First-principles data

compound  space group  system  functional  remark  result
the aqueous conversion of [B(C4H4O6)(OH)2]⁻ (tetrahedral, singlet, ligand bound by 1 alcohol O and 1 carboxyl O, protonated at alcohol O and carboxyl O) to [B(C4H3O6)(OH)(H2O)]⁻ (tetrahedral, singlet, ligand bound by 1 alcohol O and 1 carboxyl O, protonated at alcohol O)  -  balanced by liquid water; ligand, in any protonation state: L-tartrate  ωB97M-V/SMD//B3LYP-D4 with no outer waters  not checked against measurements  standard Gibbs energy change at 25 °C 9.7 kJ/mol
Al2O3 in the amorphous state  -  reaction Al-O + H2 → Al-H + H-O of one molecule with one Al-O bond, at one 1.83 Å bond picked for a low transition state and for a low product, with the attacked Al bonded to 5 O, and the leaving O to 3 Al at angles of 118° and 148° to the bond  r2SCAN+rVV10  not checked against measurements; a learned potential made the glass; other bonds change too; the search is unsure in glasses with a metal; includes a lasting rearrangement of the glass  energy of the molecule beside the bond before it reacts (relative to the free gas and the empty glass) 0.24 eV
gas-phase dissociation SiI(OMe)⁺ → SiI⁺ + OCH3  -  -  ωB97M-V//ωB97X-D3(BJ)  not checked against measurements  dissociation energy at 0 K 3.06 eV
CH2CNH on Cu(111)  -  -  optB88-vdW//rev-vdW-DF2  the same calculation in rev-vdW-DF2 missed its lab check on binding energies  harmonic free energy of adsorption at 10 Pa (200 °C) 0.63 eV; harmonic free energy of adsorption at 10 Pa (300 °C) 0.90 eV; harmonic free energy of adsorption at 10 Pa (400 °C) 1.18 eV
inward hopping of C at the Rh (111) facet  -  1.8 C atoms/nm², from its most stable site up to 2.15 Å deep to that 2.15 to 4.3 Å deep  rev-vdW-DF2  -  overall barrier (without zero-point energy) 2.60 eV; zero-point correction to the barrier 0.01 eV; rate prefactor (300 °C) 6e+12 s⁻¹
amorphous Si3N4 with surface densities of 4.3 NH2 and 4.3 NH per nm²  -  dimethylbis(methylcyclopentadienyl)hafnium adsorbed on a full inhibitor layer of acetylacetone (enol) (bound by Hacac + NH2* → C5H7O2* + NH3; 3.4 per nm²), 1.16 nm² cell  HSE06-D3(BJ)//r2SCAN+rVV10  not checked against measurements; one patch of a glass that a learned potential made; the slab has a lower form  molecular adsorption energy (negative if bound) -0.79 eV
Si2N2O  Cmc21, No. 36  pair made of the hydrogen interstitial and the hydrogen interstitial, charge +1, spin 1/2, about C1 symmetry, nucleus: Si with 1 O at 1.62 Å and 3 N at 1.72 to 1.73 Å, 2.72 Å from the atom with the most spin  HSE06  this charge is never the stable one; the isotropic part lacks core polarization  isotropic ²⁹Si hyperfine coupling a -1.20 MHz; axial ²⁹Si hyperfine coupling b (A∥ = a + 2b) -0.60 MHz
pristine (010) facet of Pnma NiSi (smallest lattice constant b)  -  C atom (bonded to H and 2 C, and to Ni of the surface) of intact adsorbed acetylacetone (enol), coverage 0.89 per nm²  PBEsol ΔSCF on r2SCAN+rVV10 geometries  not checked against measurements; the thin slab distorts; the surface is metastable, as it has a lower form  core-level C 1s binding-energy shift (relative to C bonded to H and 2 C in gaseous Hacac, after adding the adsorbate-free surface's work function) -0.72 eV
AlCl3 on freestanding 1L-MoSe2  -  coverage 0.66 per nm², intact  r2SCAN+rVV10  not checked against measurements  adsorption energy (against half a free Al2Cl6 molecule) -0.06 eV
product complex of the gas-phase ligand exchange SiH(N(CH3)2)3 + Al(CH3)3 → Si(CH3)(N(CH3)2)3 + AlH(CH3)2  -  singlet  ωB97X-D3(BJ)  -  Al-H distance (bond that the reaction forms) 1.61 Å; Al-H Mayer bond order (bond that the reaction forms) 0.89
carbon–osmium neutral-atom pair in isolation  -  lowest electronic state found, relative to the separate atoms  scalar-relativistic MP2  not checked against measurements  interaction energy (0.2 Å apart) 7201.9 eV; interaction energy (0.25 Å apart) 4405.2 eV; interaction energy (0.3 Å apart) 2876.2 eV; interaction energy (0.35 Å apart) 1937.5 eV; interaction energy (0.4 Å apart) 1338.0 eV; interaction energy (0.45 Å apart) 949.2 eV
CF2 adsorbed on fluorinated wurtzite ZnO(10-10), with 11.9 F per nm²  -  coverage 0.75 per nm², reacted: split into CF (on O and Zn) and F (on Zn), 1 C-F bond opened  r2SCAN+rVV10  not checked against measurements; the surface is metastable, as it has a lower form; other products may be lower  reactive adsorption energy from the gas (negative if exothermic) -2.44 eV
iron–tellurium neutral-atom pair in isolation  -  lowest electronic state found, spin-unrestricted  scalar-relativistic r2SCAN  -  expectation value of S² (0.3 Å apart) 0.00; expectation value of S² (0.35 Å apart) 6.08; expectation value of S² (0.4 Å apart) 0.00; expectation value of S² (0.45 Å apart) 2.01; expectation value of S² (0.5 Å apart) 2.01; expectation value of S² (0.6 Å apart) 2.01
a-HfO2 (6.7 OH/nm²)  -  (cyclopentadienyl)tris(dimethylamido)hafnium adsorbed on a full inhibitor layer of (dimethylamino)trimethylsilane (bound by SiMe3(NMe2) + H* → SiC3H9* + C2H7N; 2.5 per nm²), 1.19 nm² cell  optB88-vdW//r2SCAN+rVV10  not checked against measurements; one patch of a glass that a learned potential made  molecular adsorption energy (negative if bound) -1.15 eV
CH3CHNCH3/Al3Sc(111) with mixed Al/Sc termination  -  -  rev-vdW-DF2  this method missed its lab check on binding energies  harmonic free energy of adsorption at 10 Pa (200 °C) -0.39 eV; harmonic free energy of adsorption at 10 Pa (300 °C) -0.11 eV; harmonic free energy of adsorption at 10 Pa (400 °C) 0.17 eV
H-covered Si(001)-2×1 with unrebonded SB steps  -  reaction SiH4(g) + H* → SiH3* + H2(g) (exchange with a surface group; the molecule's Si atom gives one of its own H atoms to the leaving group, and takes the surface's) at a surface Si atom at a step's edge, 4.73 nm² cell  transition-state theory on RPBE//r2SCAN+rVV10  not checked against measurements; a lower path may exist  log10 of the rate of crossing the barrier in s⁻¹ (from the gas at 1 Torr, per free site, 400 °C) -12.4; log10 of the rate of crossing the barrier in s⁻¹ (from the gas at 1 Torr, per free site, 600 °C) -8.2; log10 of the rate of crossing the barrier in s⁻¹ (from the gas at 1 Torr, per free site, 800 °C) -5.5; log10 of the rate of crossing the barrier in s⁻¹ (from the gas at 1 Torr, per free site, 1000 °C) -3.6
one Ar atom on free-standing graphene with a ten-atom hole (two fused rings) whose 8 rim atoms each carry one H  -  -  HSE06-D3(BJ) on r2SCAN+rVV10 geometries  r2SCAN+rVV10 missed its lab check on the few such cases measured  adsorption energy (in its physisorption well, negative if bound) -0.111 eV
H-covered 4H-SiC(000-1)  -  reaction CH3(g) + H* → CH4(g) (abstraction by a radical) at a surface C atom, 0.98 nm² cell  transition-state theory on RPBE//r2SCAN+rVV10  r2SCAN+rVV10 missed its lab check on barriers  log10 of the rate of crossing the barrier in s⁻¹ (from the gas at 1 Torr, per free site, 1100 °C) 2.8; log10 of the rate of crossing the barrier in s⁻¹ (from the gas at 1 Torr, per free site, 1350 °C) 3.2; log10 of the rate of crossing the barrier in s⁻¹ (from the gas at 1 Torr, per free site, 1600 °C) 3.4
monoclinic (P21/c) ZrO2 with Ta on 3.12% of the cation sites and N on 1.56% of the anion sites  -  stress-free, one quasi-random Zr31TaO63N cell  r²SCAN  not checked against measurements  energy relative to the polar Pca21 phase -53.2 meV per formula unit
C2/TiN(100) with mixed N/Ti termination  -  -  rev-vdW-DF2  this method missed its lab check  formation energy (against CH4(g) and H2(g)) 5.39 eV
clean tungsten (110) versus OH-terminated amorphous SiO2 (4.1 OH/nm²)  -  initial uptake of tricarbonyl(trimethylenemethane)ruthenium after the inhibitor acetylacetone (enol) (100 Pa; a full layer wherever it stays), precursor at 10 Pa  transition-state theory on optB88-vdW//r2SCAN+rVV10 (no better than guessing on published processes)  r2SCAN+rVV10 missed its lab check on sticking probabilities; first steps on ideal surfaces, not a film's selectivity; one patch of a glass that a learned potential made; the limits are for a further step that takes 1 s or no time; the reference surface relaxed to a lower form; the slab has a lower form; this approach missed its lab check on selectivity; uptake on W(110) is rough  lower limit of log10 of the uptake rate on W(110) over that on SiO2 (250 °C) -23.4; lower limit of log10 of the uptake rate on W(110) over that on SiO2 (350 °C) -20.0; upper limit of log10 of the uptake rate on W(110) over that on SiO2 (250 °C) -21.2; upper limit of log10 of the uptake rate on W(110) over that on SiO2 (350 °C) -16.1
a-Al2O3/a-InGaZnO4 interface with a nearby oxygen vacancy  -  1.6 Å into the amorphous InGaZnO4 from interface 2, total charge 0, reaction: the O vacancy + H2 → 2 H on its cations  r2SCAN + transition-state theory with a kT/h prefactor  one path at one site in one model; not checked against measurements  log10 of the zero-point-corrected forward rate per second (at 125 °C) -0.6; log10 of the zero-point-corrected forward rate per second (at 400 °C) 5.1; log10 of the zero-point-corrected reverse rate per second (at 125 °C) 2.0; log10 of the zero-point-corrected reverse rate per second (at 400 °C) 6.7
C_Ti point defect 4.2 Å beneath the Al-terminated (110) surface of γ-TiAl  -  indices of the four-atom cell, C relaxes off the site  r2SCAN+rVV10 on rescaled rev-vdW-DF2 geometries  the same calculation in rev-vdW-DF2 missed its lab check on pure metals; the slab may have a lower magnetic state  substitution energy (C taken from gaseous CH4 minus 2 H2, Ti returned to solid Ti) 2.83 eV
lone Ag atom on a substrate-free h-BN monolayer having a single vacancy at an B site  -  at the transition state for passing through  r2SCAN+rVV10  -  distance from the sheet's mid-plane 0.01 Å; Bader charge of Ag 0.92 e; Hirshfeld moment of Ag 0.00 μB; net spin moment 0 μB; shortest Ag-N distance 1.93 Å; shortest Ag-B distance 2.31 Å
B-Y co-doped wurtzite AlN with 4.17% B and 4.17% Y on the cation sites  -  stress-free, one quasi-random Al44B2Y2N48 cell  PBEsol  -  longitudinal sound speed along c at open circuit 10.39 km/s
AlN  -  boron substituting for nitrogen, charge -2, no free-carrier scattering, 1e20 defects/cm³  r2SCAN + T-matrix and Boltzmann transport  this method missed its lab check on dopants that give free carriers; the change in the bonds probably reaches beyond the atoms calculated  mean phonon-defect scattering rate from the mass change alone (2 THz) 0.0015 ns⁻¹; mean phonon-defect scattering rate from the mass change alone (3 THz) 0.0076 ns⁻¹; mean phonon-defect scattering rate from the mass change alone (4 THz) 0.024 ns⁻¹; mean phonon-defect scattering rate from the mass change alone (6 THz) 0.13 ns⁻¹; mean phonon-defect scattering rate from the mass change alone (8 THz) 0.63 ns⁻¹; mean phonon-defect scattering rate from the mass change alone (12 THz) 0.42 ns⁻¹
Cl at the coherent Ir(111)/Ru(0001) interface  -  substituting for Ir 3.3 Å from the interface plane, one solute atom per 0.77 nm², matched at 1:1 surface cells, rotated by 0°, Ru strained by 0.5% and 0.5%  r²SCAN  not checked against measurements; an idealized interface, with no sites tried inside the Ru  segregation energy from a substitutional site in bulk Ir (negative if bound) -0.14 eV
isolated Cu adatom on Mo(110) with 25% Pt in the top layer  -  -  r2SCAN+rVV10  the added element's arrangement is assumed  distance to the nearest Mo atom (at the easiest hop's saddle) 2.46 Å; height above the clean surface's outermost atom (at the easiest hop's saddle) 1.97 Å; Bader charge (at the easiest hop's saddle) -0.19 e; magnitude of its Hirshfeld spin moment (at the easiest hop's saddle) 0.00 μB
the reaction CN* → C* + N* on W(110)  -  -  harmonic transition-state theory on RPBE//rev-vdW-DF2  -  log10 of the forward rate constant in s⁻¹ (200 °C) -2.2; log10 of the forward rate constant in s⁻¹ (300 °C) 0.5; log10 of the forward rate constant in s⁻¹ (400 °C) 2.4; log10 of the backward rate constant in s⁻¹ (300 °C, per site at unit coverages) -4.5
Cu atom adsorbed on the Al/Cu-terminated C2/m-CuAl(100) surface  -  ideal cut, lowest-energy termination, cell with β = 125°  PBEsol  the same calculation in r2SCAN missed its lab check on pure metals' adatoms; a lower path may exist; a lower form of the defect may exist; this ideal face wouldn't be stable in equilibrium  migration barrier (across [0-10]) 1.24 eV; activation energy of diffusion, formation plus migration (across [0-10], stoichiometric crystal at 300 °C) 2.05 eV
gaseous CF3CH=CHCF3  -  name: (E)-1,1,1,4,4,4-hexafluoro-2-butene  binary-encounter-Bethe (BEB) theory on Hartree-Fock orbitals with an ωB97M-V threshold  not checked against measurements  total electron-impact ionization cross section at 12 eV 0.00773 Å²; total electron-impact ionization cross section at 15 eV 0.268 Å²; total electron-impact ionization cross section at 20 eV 1.10 Å²; total electron-impact ionization cross section at 30 eV 4.38 Å²; total electron-impact ionization cross section at 50 eV 8.60 Å²; total electron-impact ionization cross section at 70 eV 10.5 Å²
unsupported (111) nanosheet comprising 5 cationic layers of orthorhombic Pca21-ZrO2  -  polar axis c, 1×2 cell, with 1 × (F⁻ added on the positive face and O replaced by F on the negative face) per 92 Å² cell  LDA on r2SCAN+rVV10 geometries  not checked against measurements; includes the effect of the field from its faces' net charge  excess energy per surface area (mean of both faces, relative to the crystal and free HF and H2O at 0 K) 1.214 J/m²; energy relative to the bulk monoclinic (P21/c) phase and free HF and H2O at 0 K 386.8 meV per cation; energy change from the bare film (per pair of charges put on the faces, taking up HF and giving off H2O, negative if favorable) -3.656 eV